DFT results

GaO4YZn [R3m]; BLYP (remark: doubtful: it includes the strain energy of another functional's geometry); formation energy per atom -2.4 eV/atom
B2HfW [Amm2]; DFT-PBE; density of states N(E) averaged over approximately E_F ± 0.2 eV 0.169 states/eV per atom; average Fermi velocity 4.998 10⁵ m/s
BaHf2O6Pb [P4/mmm]; PBE0@PBE; calculated lowest direct bandgap 5.602 eV
O6RuSr2Ti [I4/m]; PBE+rVV10L; calculated bandgap energy 0.0 eV
CCs4PbTe [R3m]; PET-OMat-S+D3(BJ) (machine-learned potential) (remark: without LO-TO splitting); highest-frequency Γ mode without LO–TO splitting 627 cm⁻¹
HgIPSr [Pmm2]; MACE-MPA-0 (machine-learned potential); arithmetic mean of the Voigt and Reuss shear moduli 12.24 GPa; aggregate Young's modulus Y (VRH) 30.88 GPa; isotropic Poisson ratio (VRH) 0.262; longitudinal acoustic velocity (polycrystalline average) 2.721 km s⁻¹; transverse wave speed c_T in a polycrystalline solid 1.545 km s⁻¹; elastic Debye temperature θ_D 154.7 K
BrCl2Cs3 [Immm], -2.4% uniaxial strain along [100]; hybrid DFT (HSE06); calculated bandgap energy 5.8 eV
O4SiSn [P-3m1]; SevenNet-l3i5 (machine-learned potential); V/N 22 Å³/atom
CoMo4Ni [R-3m], at 3 GPa; DFT-PBE; density of states N(E) averaged over approximately E_F ± 0.2 eV 1.267 states/eV per atom
RuFe2Pd [P4/mmm], -1.6% uniaxial strain along [100]; DFT-PBEsol (remark: doubtful); unit-cell edge length c 5.739 Å; density ρ 10.26 g cm⁻³; average nearest-neighbor distance ⟨d_NN⟩ 2.548 Å; shortest Pd–neighbor distance in the first coordination shell 2.589 Å; longest Pd–neighbour distance in the first coordination sphere 3.039 Å; mean lateral strain ε_lat 0.715 %
Fe5Ni [Cmmm], at 7.5 GPa; DFT-PBEsol; magnetic moment 2.1 μB/atom
BrHgN [P21/c], at 4 GPa; GLLB-SC; CBM effective mass 0.29 m₀